Calculated properties

Calculations on CO2 in Pbcn (at 4 GPa) with r²SCAN+D3(BJ) yield an electron effective mass of 0.79 m_e.
With r2SCAN, we obtain for monoclinic magnesium germanium diphosphide in Cm a density of 2.937 g/cm³ and a mean distance to the nearest neighbour of 2.336 Å. As measured, MgGeP2 (sphalerite, F-43m) has a density of 2.92 g/cm³ (298 K, X-ray).